DFT results

PET-OMAD-S (machine-learned potential) predicts that a neutral S interstitial in NbZrHf₂S₈ in #6 (vs. pure elements, 24 atoms/cell) (remark: doubtful: it includes the strain energy of another functional's geometry) has a formation energy of 0.99 eV.
DFT-r2SCAN gives a neutral Ni vacancy defect (site 7 of 7) in Ni₁₃Cr₂ in #2 (cell size N_atoms = 30) a density of states within about 0.4 eV of the Fermi level of 1.218 states/eV per atom, a spin polarisation near the Fermi level of -18.22 %, a net spin moment of the cell of 23.35 μB and a largest spin moment on one atom of 2.498 μB.
r²SCAN+rVV10+SOC predicts that Co₂La₆N in #12 has a density of states within about 0.2 eV of the Fermi level of 0.842 states/eV per atom.
DFT-HSE06 gives a N substitutional on O in OsRuSrO₆ in #149 (16.7% N-doped) a net spin moment of the cell of 1 μB and a largest spin moment on one atom of 1.156 μB.
DFT-PBEsol gives InPdBa in #12 a formation energy of -0.60 eV/atom.
DFT-r2SCAN predicts that an Ir substitutional on Fe in FeLa₂LiO₆ in #148 (sublattice concentration 1/4) (remark: not the ground state; doubtful) has a calculated widest gap near the Fermi level of 0.378 eV.
DFT-HSE06 predicts that Y3TaO7 in P-1 has a calculated widest gap near the Fermi level of 5.308 eV and a calculated gap between filled and empty levels of 5.308 eV.
LDA+U gives Si substituting for P in CuP2O4H4 in P21/c (12.5% Si) a net spin moment of the cell of 3 μB and a largest spin moment on one atom of 0.665 μB.